Calculations on an In atom (with a share of the trapped electrons; neighbours O at 2.10, 2.16 and 2.22 Å; nearest metal In at 2.90 Å; 1.87 Å from the defect) at an O vacancy (charge 0; the missing O was bonded to 3 In; nearest metals In at 1.9 Å, In at 1.9 Å, In at 2.5 Å, In at 3.0 Å and Ga at 3.4 Å) in non-crystalline In–Ga–Zn oxide with [In]:[Ga]:[Zn] = 3:2:1 with r2SCAN meta-GGA (remark: not checked against measurements; a learned potential made the glass; with the core hole its sign may differ) yield an In 1s binding energy shift in the initial-state approximation, relative to the In mean in the pristine film of 0.50 eV and an In 1s BE shift (initial state only, same atom, defective minus pristine) of 0.26 eV. Calculations on an In atom (neighbours O at 2.03, 2.06, 2.08, 2.11 and 2.36 Å; nearest metal Ga at 3.05 Å) in non-crystalline In–Ga–Zn oxide with [In]:[Ga]:[Zn] = 1:4:1 (defect-free quenched configuration #3) with r2SCAN meta-GGA (remark: not checked against measurements; a learned potential made the glass) yield an In 1s binding energy shift in the initial-state approximation, relative to the In mean in the pristine film of -0.44 eV. Calculations on an In atom (with a share of the trapped electrons; neighbours O at 2.04, 2.10 and 2.30 Å; nearest metal Zn at 2.73 Å; 1.82 Å from the defect) at an O vacancy holding one H (charge -1; as H on metal; the missing O was bonded to 1 In and 2 Zn; nearest metals Zn at 1.6 Å, Zn at 1.8 Å, In at 1.8 Å, In at 2.8 Å and Zn at 2.8 Å) in non-crystalline In–Ga–Zn oxide with [In]:[Ga]:[Zn] = 1:1:4 with r2SCAN meta-GGA (remark: not checked against measurements; a learned potential made the glass; metals trap two of the electrons, and in HSE06 such forms are almost never as stable as charge +1; without the cell's charged background, about 0.2 eV higher per unit of positive charge; with the core hole its sign may differ) yield an In 1s binding energy shift in the initial-state approximation, relative to the In mean in the pristine film of 0.21 eV and an In 1s BE shift (initial state only, same atom, defective minus pristine) of 0.16 eV. Calculations on an In atom (bonded to 4 O and 1 H; to 5 O without the defect; 1.91 Å from the defect) at an O vacancy holding one H (charge -1; as H on metal; the missing O was bonded to 1 In and 3 Ga; nearest metals In at 1.5 Å, Ga at 1.7 Å, Ga at 2.1 Å, Ga at 2.7 Å and Ga at 3.0 Å) in amorphous InGaO_x (In/Ga = 1/1) with r2SCAN meta-GGA (remark: not checked against measurements; a learned potential made the glass; metals trap two of the electrons, and in HSE06 such forms are almost never as stable as charge +1; includes a lasting rearrangement of the glass; without the cell's charged background, about 0.2 eV higher per unit of positive charge; with the core hole its sign may differ) yield an In 1s binding energy shift in the initial-state approximation, relative to the In mean in the pristine film of 0.23 eV and an In 1s BE shift (initial state only, same atom, defective minus pristine) of -0.11 eV. Calculations on an In atom (bonded to 5 O; 3.19 Å from the defect) at an O vacancy (charge +2; the missing O was bonded to 2 In and 1 Zn; nearest metals Zn at 2.3 Å, In at 2.3 Å, In at 2.8 Å, In at 3.1 Å and In at 3.2 Å) in non-crystalline In–Ga–Zn oxide with [In]:[Ga]:[Zn] = 2:1:3 with r2SCAN meta-GGA (remark: not checked against measurements; a learned potential made the glass; without the cell's charged background, about 0.2 eV higher per unit of positive charge; with the core hole its sign may differ) yield an In 1s binding energy shift in the initial-state approximation, relative to the In mean in the pristine film of 0.42 eV and an In 1s BE shift (initial state only, same atom, defective minus pristine) of 0.12 eV. With r2SCAN meta-GGA, we obtain for an In atom (bonded to 6 O; 2.58 Å from the defect) at interstitial H (charge -1; as a hydroxyl; nearest metals Ga at 2.4 Å, Ga at 2.5 Å, In at 2.6 Å, Ga at 2.8 Å and In at 3.2 Å) in non-crystalline In–Ga–Zn oxide with [In]:[Ga]:[Zn] = 2:3:1 (remark: not checked against measurements; a learned potential made the glass; the structure isn't a minimum in HSE06; metals trap two of the electrons, and in HSE06 such forms are almost never as stable as charge +1; without the cell's charged background, about 0.2 eV higher per unit of positive charge; with the core hole its sign may differ) an In 1s binding energy shift in the initial-state approximation, relative to the In mean in the pristine film of -0.27 eV and an In 1s BE shift (initial state only, same atom, defective minus pristine) of 0.42 eV. With r2SCAN meta-GGA, we obtain for an In atom (bonded to 6 O; to 5 O without the defect; 2.56 Å from the defect) at interstitial H (charge +1; as a hydroxyl; nearest metals In at 2.6 Å, In at 2.6 Å, Zn at 2.7 Å, Zn at 2.7 Å and In at 3.0 Å) in non-crystalline In–Ga–Zn oxide with [In]:[Ga]:[Zn] = 5:1:6 (remark: not checked against measurements; a learned potential made the glass; without the cell's charged background, about 0.2 eV higher per unit of positive charge; with the core hole its sign may differ) an In 1s binding energy shift in the initial-state approximation, relative to the In mean in the pristine film of -0.14 eV and an In 1s BE shift (initial state only, same atom, defective minus pristine) of -0.03 eV. Calculations on an In atom (bonded to 5 O; to 6 O without the defect; 2.23 Å from the defect) at an O vacancy (charge +2; the missing O was bonded to 2 In and 2 Zn; nearest metals Zn at 1.7 Å, In at 2.2 Å, In at 2.3 Å, Zn at 2.9 Å and Zn at 3.2 Å) in amorphous InZnO_x (In/Zn = 1/2) with r2SCAN meta-GGA (remark: not checked against measurements; a learned potential made the glass; without the cell's charged background, about 0.2 eV higher per unit of positive charge; with the core hole its sign may differ) yield an In 1s binding energy shift in the initial-state approximation, relative to the In mean in the pristine film of 0.24 eV and an In 1s BE shift (initial state only, same atom, defective minus pristine) of 0.27 eV. With r2SCAN meta-GGA, we obtain for an In atom (bonded to 6 O; 3.64 Å from the defect) at an O vacancy holding one H (charge +1; as H on metal; the missing O was bonded to 3 In; nearest metals In at 2.1 Å, In at 2.2 Å, In at 2.3 Å, In at 3.1 Å and In at 3.2 Å) in a-In2O3 (remark: not checked against measurements; a learned potential made the glass; without the cell's charged background, about 0.2 eV higher per unit of positive charge; with the core hole its sign may differ) an In 1s binding energy shift in the initial-state approximation, relative to the In mean in the pristine film of 0.04 eV and an In 1s BE shift (initial state only, same atom, defective minus pristine) of 0.20 eV. Calculations on an In atom (bonded to 5 O; 2.76 Å from the defect) at interstitial H (charge -1; as H on metal; nearest metals In at 1.8 Å, In at 2.8 Å, Zn at 2.9 Å, Ga at 3.2 Å and In at 3.2 Å) in amorphous In-Ga-Zn oxide (In:Ga:Zn = 10:1:1) with r2SCAN meta-GGA (remark: not checked against measurements; a learned potential made the glass; usually not the lowest form at this charge; includes a lasting rearrangement of the glass; without the cell's charged background, about 0.2 eV higher per unit of positive charge; with the core hole its sign may differ) yield an In 1s binding energy shift in the initial-state approximation, relative to the In mean in the pristine film of 0.10 eV and an In 1s BE shift (initial state only, same atom, defective minus pristine) of 0.36 eV. With r2SCAN meta-GGA, we obtain for an In atom (bonded to 5 O; 3.84 Å from the defect) at interstitial H (charge -1; as H on metal; nearest metals In at 1.8 Å, In at 1.9 Å, In at 3.0 Å, In at 3.5 Å and Zn at 3.6 Å) in amorphous InZnO_x (In/Zn = 5/1) (remark: not checked against measurements; a learned potential made the glass; usually not the lowest form at this charge; without the cell's charged background, about 0.2 eV higher per unit of positive charge; with the core hole its sign may differ) an In 1s binding energy shift in the initial-state approximation, relative to the In mean in the pristine film of 0.46 eV and an In 1s BE shift (initial state only, same atom, defective minus pristine) of 0.16 eV. Calculations on an In atom (bonded to 6 O; 2.43 Å from the defect) at an O vacancy holding two H (charge +2; as one H on metal and a hydroxyl; the missing O was bonded to 3 Ga; nearest metals Ga at 1.9 Å, Ga at 2.2 Å, Ga at 2.3 Å, In at 3.5 Å and Ga at 3.7 Å) in amorphous InGaO_x (In/Ga = 1/5) with r2SCAN meta-GGA (remark: not checked against measurements; a learned potential made the glass; without the cell's charged background, about 0.2 eV higher per unit of positive charge; with the core hole its sign may differ) yield an In 1s binding energy shift in the initial-state approximation, relative to the In mean in the pristine film of 0.34 eV and an In 1s BE shift (initial state only, same atom, defective minus pristine) of 0.28 eV.